Calculated properties

Crystal, System, Method, Remark, Result
CH3NC(CH)O(ads) on Ru(10-11), -, optB88-vdW//rev-vdW-DF2, the same calculation in rev-vdW-DF2 missed its lab check, "formation energy referenced to gas-phase CH4, H2O, NH3 and H2 2.31 eV"
substitutional chlorine impurity (Cl_O) in amorphous In-Ga-Zn-O of composition In:Ga:Zn = 1:1:4, "relative to half a molecule each of Cl2 and O2, electron chemical potential at the CBM, O site with original nearest neighbours Zn at 1.97, 1.97 Å and In at 2.08, 2.48 Å", HSE06 (relaxed in HSE06), a learned potential made the glass; not checked against measurements; one site in one model; includes a lasting rearrangement of the glass, formation energy of the defect in the +1 charge state 1.13 eV; formation energy of the defect in the -1 charge state 3.11 eV
SiHOC(CH3)(CHC(CH3)(O)) adsorbate on the Si-terminated PtSi(011) slab (bulk lattice constants b < a < c), -, rev-vdW-DF2, this method missed its lab check, "formation energy referenced to gas-phase CH4, H2O, SiH4 and H2 2.46 eV"
SiH(CH3)2(ads) on Pt(111), -, rev-vdW-DF2, "this method missed its lab check; some starts fell apart, so it may be short-lived", formation energy w.r.t. CH4(g) + SiH4(g) + H2(g) -1.03 eV